Formula; Symmetry; Theory; Result
monoclinic radium gadolinium silver sulfide (Ra2GdAg5S6); C2/m, monoclinic; DFT-r2SCAN; "b-axis hole effective mass 0.51 m_e; hole effective mass at 19° from the c axis 1.6 m_e; hole effective mass at 19° from the normal to the bc plane 2.4 m_e"
orthorhombic strontium lanthanum gold selenide (SrLaAuSe3); Cmcm, orthorhombic; r2SCAN+rVV10; "m*_h,a 0.61 m_e; m_h* along c 1.0 m_e; b-axis hole effective mass 1.7 m_e"
Rb2Na2ThTe4; C2/m; r2SCAN+rVV10; "b-axis hole effective mass 0.50 m_e; m* of holes at 9° from the a-axis 3.1 m_e; hole eff. mass (9° from ab-plane normal) 13 m_e"
orthorhombic strontium zinc oxide (Sr2ZnO3); Immm, orthorhombic; DFT-r2SCAN; "b-axis hole effective mass 0.91 m_e; m_h* along c 5.9 m_e; m*_h,a 13 m_e"